1. ZrAl2Si2 in P-3m1, No. 164: r2SCAN density 3.688 g/cc, mean distance to the closest neighbouring atom 2.529 Å, lattice constant a 4.138 Å, unit-cell edge length c 6.113 Å, average of the 6 shortest interatomic distances from the Zr site 2.834 Å
2. LiSn2I5 in C2, No. 5: PBEsol density 4.813 g/cc, mean distance to the closest neighbouring atom 2.986 Å, lattice constant a 13.84 Å, cell length b 6.251 Å, unit-cell edge length c 9.721 Å, angle between the a and c axes of the conventional cell 133.9 °
3. Sr3CaSiGeO8 in C2, No. 5: HSE06 density 4.177 g/cc, mean distance to the closest neighbouring atom 1.910 Å, lattice constant a 6.452 Å, cell length b 10.24 Å, unit-cell edge length c 7.156 Å, angle between the a and c axes of the conventional cell 116.7 °
4. CaPdRuSiGe in C2221, No. 20: r2SCAN density 6.611 g/cc, mean distance to the closest neighbouring atom 2.554 Å, lattice constant a 5.830 Å, cell length b 10.30 Å, unit-cell edge length c 5.829 Å, mean interatomic distance between germanium and its 5 nearest neighbouring atoms 2.500 Å
5. HfNb in Fd-3m, No. 227: PBEsol density 11.72 g/cc, mean distance to the closest neighbouring atom 2.923 Å, lattice constant a 6.751 Å, average of the 8 shortest interatomic distances from the Hf site 2.923 Å
6. CsRbZn2I6 in Cm, No. 8: HSE06 density 3.788 g/cc, mean distance to the closest neighbouring atom 2.858 Å, lattice constant a 16.52 Å, cell length b 8.452 Å, unit-cell edge length c 6.976 Å, angle between the a and c axes of the conventional cell 90.06 °
7. Na2AgAuS2 in P-6m2, No. 187: r2SCAN density 5.583 g/cc, mean distance to the closest neighbouring atom 2.690 Å, lattice constant a 4.272 Å, unit-cell edge length c 7.808 Å, average of the 3 shortest interatomic distances from the S site 2.466 Å
8. Mo4SnGeC2 in P-6m2, No. 187: r2SCAN density 8.875 g/cc, mean distance to the closest neighbouring atom 2.295 Å, lattice constant a 3.175 Å, unit-cell edge length c 12.84 Å, average of the 12 shortest interatomic distances from the Sn site 3.062 Å
9. In2SnI4 in C2/m, No. 12, P = 1 GPa: PBEsol density 5.704 g/cc, mean distance to the closest neighbouring atom 3.153 Å, shortest bond length from I to its first coordination sphere 3.127 Å, d_max from I to its first coordination shell 3.822 Å, ΔV/V -16.83 %
10. BaSrMgSb2 in Cmc21, No. 36: r2SCAN density 4.540 g/cc, mean distance to the closest neighbouring atom 3.107 Å, lattice constant a 4.867 Å, cell length b 18.68 Å, unit-cell edge length c 7.931 Å, average of the 4 shortest interatomic distances from the Mg site 2.938 Å
11. Sc3GaAl2N6 in P3m1, No. 156: HSE06 density 3.796 g/cc, mean distance to the closest neighbouring atom 1.961 Å, lattice constant a 3.320 Å, unit-cell edge length c 15.70 Å, average of the 4 shortest interatomic distances from the Sc site 2.055 Å
12. Ru2Co in P-62m, No. 189: r2SCAN density 11.62 g/cc, mean distance to the closest neighbouring atom 2.563 Å, lattice constant a 4.561 Å, unit-cell edge length c 4.141 Å, average of the 12 shortest interatomic distances from the Co site 2.595 Å
13. LiSb3O4I2 in Amm2, No. 38: r2SCAN density 5.872 g/cc, mean distance to the closest neighbouring atom 2.403 Å, lattice constant a 5.427 Å, cell length b 5.447 Å, unit-cell edge length c 13.20 Å, I-site bond distance averaged over the first neighbor shell 3.762 Å
14. Zn5CdS2Se4 in P1, No. 1: r2SCAN density 5.026 g/cc, mean distance to the closest neighbouring atom 2.392 Å, lattice constant a 6.910 Å, cell length b 6.912 Å, unit-cell edge length c 6.929 Å, average of the 4 shortest interatomic distances from the Zn site 2.423 Å
15. Cd2HgSe2Te in P3m1, No. 156: r2SCAN density 6.339 g/cc, mean distance to the closest neighbouring atom 2.694 Å, lattice constant a 4.448 Å, unit-cell edge length c 10.87 Å, average of the 4 shortest interatomic distances from the Hg site 2.762 Å
16. Be2Zn2TeSe3 in Pm, No. 6: r2SCAN density 5.018 g/cc, mean distance to the closest neighbouring atom 2.337 Å, lattice constant a 6.447 Å, cell length b 3.884 Å, unit-cell edge length c 6.785 Å, angle between the a and c axes of the conventional cell 90.42 °
17. ZrMo2N3 in P4/nmm, No. 129: r2SCAN density 8.429 g/cc, mean distance to the closest neighbouring atom 2.178 Å, lattice constant a 3.065 Å, unit-cell edge length c 13.63 Å, average of the 6 shortest interatomic distances from the Mo site 2.207 Å
18. Sr2ScTaO6 in I4/m, No. 87: r2SCAN density 6.305 g/cc, mean distance to the closest neighbouring atom 2.121 Å, lattice constant a 5.667 Å, unit-cell edge length c 8.155 Å, average of the 6 shortest interatomic distances from the Ta site 1.986 Å
19. Au2ZnCl4 in I-4, No. 82: r2SCAN density 5.761 g/cc, mean distance to the closest neighbouring atom 2.364 Å, lattice constant a 5.698 Å, unit-cell edge length c 10.68 Å, mean interatomic distance between gold and its 4 nearest neighbouring atoms 2.587 Å
20. Ba2TiS2Se2 in I4/mmm: r2SCAN density 4.793 g/cc, mean distance to the closest neighbouring atom 2.719 Å, lattice constant a 4.805 Å, unit-cell edge length c 16.34 Å, average of the 6 shortest interatomic distances from the Ti site 2.478 Å
21. CsLaS2 in P63/mmc, No. 194: PBEsol density 4.441 g/cc, mean distance to the closest neighbouring atom 3.039 Å, lattice constant a 4.281 Å, unit-cell edge length c 15.83 Å, average of the 6 shortest interatomic distances from the La site 2.889 Å
22. HgTlBiSnBr4 in Cm: r2SCAN density 5.877 g/cc, mean distance to the closest neighbouring atom 2.902 Å, lattice constant a 15.58 Å, cell length b 4.879 Å, unit-cell edge length c 8.296 Å, angle between the a and c axes of the conventional cell 109.5 °
23. LaNi2BiC in Cmcm, No. 63: r2SCAN density 8.780 g/cc, mean distance to the closest neighbouring atom 2.143 Å, lattice constant a 4.126 Å, cell length b 12.58 Å, unit-cell edge length c 6.957 Å, average of the 6 shortest interatomic distances from the Bi site 2.740 Å
24. Ta3MoW2B6 in C2: r2SCAN density 13.78 g/cc, mean distance to the closest neighbouring atom 2.112 Å, lattice constant a 7.025 Å, cell length b 8.547 Å, unit-cell edge length c 4.488 Å, angle between the a and c axes of the conventional cell 106.7 °
25. ZnBi2ZrO6 in R3, No. 146: r2SCAN density 8.062 g/cc, mean distance to the closest neighbouring atom 2.076 Å, lattice constant a 5.761 Å, average of the 6 shortest interatomic distances from the Zr site 2.115 Å
26. anatase-type SnO2: r2SCAN density 6.102 g/cc, mean distance to the closest neighbouring atom 2.058 Å, lattice constant a 4.005 Å, unit-cell edge length c 10.23 Å, average of the 6 shortest interatomic distances from the Sn site 2.066 Å; vs experiment: SnO2 (cassiterite, P42/mnm): density = 7 g/cm³ (synthetic)
27. HfAuCl6 in P-1, No. 2: r²SCAN+D3(BJ) density 4.898 g/cc, mean distance to the closest neighbouring atom 2.420 Å, lattice constant a 5.974 Å, cell length b 6.455 Å, unit-cell edge length c 6.581 Å, average of the 6 shortest interatomic distances from the Hf site 2.456 Å
28. Pb4Hg2Se4TeS in Cm, No. 8: r2SCAN density 6.899 g/cc, mean distance to the closest neighbouring atom 2.794 Å, lattice constant a 15.43 Å, cell length b 4.695 Å, unit-cell edge length c 11.34 Å, angle between the a and c axes of the conventional cell 90.31 °
29. 1T-MnSe2 in P-3m1: r²SCAN+rVV10 density 5.643 g/cc, mean distance to the closest neighbouring atom 2.486 Å, lattice constant a 3.573 Å, unit-cell edge length c 5.667 Å, average of the 3 shortest interatomic distances from the Se site 2.486 Å
30. Ga3In2P4Sb in Cm, No. 8: r2SCAN density 4.759 g/cc, mean distance to the closest neighbouring atom 2.427 Å, lattice constant a 13.40 Å, cell length b 4.077 Å, unit-cell edge length c 9.983 Å, angle between the a and c axes of the conventional cell 118.9 °
31. MoAs2 in P-6m2, No. 187: r2SCAN density 7.150 g/cc, mean distance to the closest neighbouring atom 2.454 Å, lattice constant a 3.476 Å, unit-cell edge length c 5.456 Å, average of the 6 shortest interatomic distances from the Mo site 2.515 Å
32. SiIn in Amm2: PBEsol density 5.697 g/cc, mean distance to the closest neighbouring atom 2.618 Å, lattice constant a 3.047 Å, cell length b 10.76 Å, unit-cell edge length c 10.17 Å, In-site bond distance averaged over the first neighbor shell 2.984 Å